Within r2SCAN+U, FeRhO3 in R3c is found to have a bulk modulus B_0 of 233 GPa. a W3B2C2(20-23) slab in P6_3/mmc was studied in r2SCAN, where its E_surf equals 3.89 J/m². Within r2SCAN, MgTaVCoIr2Sb3 in Cc is found to have a volume per atom of 18.6 A^3/atom. Within r2SCAN+rVV10, InSi2P in Pmn21 is found to have a Young's modulus (Y) of 121 GPa. Within Boltzmann equation in r2SCAN, Tm3Lu5O12 in R-3 (temperature: 300) is found to have a directionally averaged lattice contribution to the thermal conductivity at 300 K (DFT, r2SCAN) of 13.3 W/(m K), a κ_lat along the lowest-conductivity axis (T = 300 K, BTE, r²SCAN) of 13.07 W/(m K), an anisotropy factor κ_lat(max)/κ_lat(min) at T = 300 K from the BTE with the r2SCAN meta-GGA of 1.05, a mean phonon Γ/ω at 300 K (r2SCAN BTE) of 1.27 % and an off-diagonal share of the lattice thermal conductivity at 300 K from r2SCAN Boltzmann transport of 5.88 %. Within r2SCAN, half-Heusler LuNiBi is found to have a volume per atom of 21.4 A^3/atom. Within HSE06 with spin-orbit coupling, BeCdZn2P4 in P2_1 is found to have a ΔE_g (smallest vertical gap minus band gap, HSE06 with SOC) of 0.58 eV and a SOC-induced band gap narrowing (HSE06) of 0.01 eV. Measurements on Gd2W3O12 (C2/c) find a density of 7470 kg/m³. Gd2W3O12 in P213 was studied in HSE06, where its calculated minimum direct energy gap equals 6.32 eV, its ρ_calc equals 4.43 g cm⁻³ and its formation energy ΔE_cp relative to the most competing phases equals -49 meV per atom. When La2O3 (C-form, Ia-3) is measured, the optical gap is 5.6 eV (film, onset of strong absorption, UV absorption edge). cubic La2O3 (start: r²SCAN) was studied in G0W0@r2SCAN, where its minimum direct G0W0 band gap (r2SCAN starting point) equals 5.65 eV and its ΔE_g (direct minus fundamental, G0W0 from r²SCAN) equals 0.18 eV. HfZrO in P2_1/c was studied in r2SCAN, where its Drude plasma frequency calculated with r2SCAN equals 2.59 eV, its electrical resistivity of a square nanowire 8 nm wide at 300 K (r2SCAN) equals 48.5 μΩ·cm, its Ziman resistivity ρ_e-ph at T = 77 K (r²SCAN) equals 5.68 μΩ·cm, its τ_Drude (300 K, r2SCAN) equals 17.2 fs, its temperature coefficient of the phonon-limited resistivity at 300 K in r2SCAN equals 0.383 % per K and its ratio of the resistivity along the least conductive direction to that along the most conductive equals 1.87. SrCa7Sb8S16F8 in P1 was studied in r2SCAN+rVV10, where its modulus of elasticity in shear equals 11 GPa and its Young's modulus (Y) equals 30 GPa. The (11-22) surface of ScAs in P-6m2 was studied in r2SCAN, where its E_surf equals 0.90 J/m². orthorhombic LaInO3 (wavelength: 213, thickness: 1200, diameter: 40, bias: 3, gap: HSE06, bands: semilocal) was studied in AMSET (on r2SCAN's bands), where its electron mobility in the photodiode equals 49.9 cm²/Vs and its hole mobility in the photodiode equals 10.7 cm²/Vs. Zn2HfTiN4 in Pc was studied in HSE06, on the structure from r2SCAN, where its electronic contribution to the relative permittivity at the HSE06 level equals 7.66. Within r2SCAN, Cu3Ge15O26 in Cm is found to have a formation enthalpy of -1.57 eV atom⁻¹. Within r2SCAN, CaMgZn2O4 in Cmc2_1 is found to have a net magnetic moment μ of 0.00 Bohr magnetons per atom.